Calculated properties

Compound & Space group & Case & Method & Remark & Result \\
\hline
YZr2Au & P4mm & - & PBEsol & - & lowest optical phonon at the zone centre (negative if imaginary) 83.52 cm⁻¹; resistivity from phonons at 300 K (in the basal plane) 88.84 μΩ cm; resistivity from phonons at 300 K (along c) 125.9 μΩ cm; electron-phonon coupling constant λ 1.388; electrons' mean free path at 300 K 1.972 nm \\
HfZrLi2 & P4mm & on the lattice of HfZrAg2 & MACE-MPA-0 (machine-learned potential) & doubtful: it relaxed to a cell whose proportions differ from the given one's by over 8% & lowest optical phonon at the zone centre (negative if imaginary) 127.5 cm⁻¹ \\
hexagonal RbZnSb & No. 194 & - & PBEsol & - & lowest optical phonon at the zone centre (negative if imaginary) 36.38 cm⁻¹; mean lattice thermal conductivity at 300 K 2.480 W/(m K); lattice thermal conductivity across the c axis at 300 K 3.199 W/(m K); lattice thermal conductivity along the c axis at 300 K 1.042 W/(m K); mean lattice thermal conductivity at 300 K with a single isotope of each element 2.533 W/(m K) \\
tetragonal MoRh$_{3}$Zn$_{2}$ & No. 123 & - & PET-OMat-S (machine-learned potential) & - & lowest optical phonon at the zone centre (negative if imaginary) 95.04 cm⁻¹ \\
cubic ZrPd$_{2}$In & No. 225 & - & HISS & - & lowest optical phonon at the zone centre (negative if imaginary) 74.59 cm⁻¹ \\
AgBSe2 & C2/m & - & PBEsol & - & lowest optical phonon at the zone centre (negative if imaginary) 69.59 cm⁻¹ \\
rhombohedral Na$_{4}$ZnAs$_{2}$ & No. 166 & biaxially strained by -2.4% in the (0001) plane & r2SCAN & - & lowest optical phonon at the zone centre (negative if imaginary) 43.10 cm⁻¹ \\
rhombohedral NiB$_{4}$ & No. 166 & (0001) biaxial strain, ε$_{∥}$ = +2%, ε$_{⊥}$ = 0 & r2SCAN & - & lowest optical phonon at the zone centre (negative if imaginary) 267.5 cm⁻¹ \\
monoclinic SrCa$_{2}$Al$_{2}$As$_{4}$ & No. 12 & - & PBEsol & - & lowest optical phonon at the zone centre (negative if imaginary) 79.51 cm⁻¹ \\
tetragonal LuPd$_{2}$Ag & No. 123 & - & PBEsol & - & lowest optical phonon at the zone centre (negative if imaginary) 109.6 cm⁻¹ \\
WO3 & Pbcn & -0.5% uniaxial strain along [100] & HSE06 & - & lowest optical phonon at the zone centre (negative if imaginary) 41.73 cm⁻¹ \\
cubic YAlF$_{6}$ & No. 225 & - & BLYP & - & lowest optical phonon at the zone centre (negative if imaginary) 35.91 cm⁻¹; mean electronic relative permittivity 1.932; long-wavelength refractive index (mean over directions) 1.390; birefringence (extraordinary less ordinary index) 0.000 \\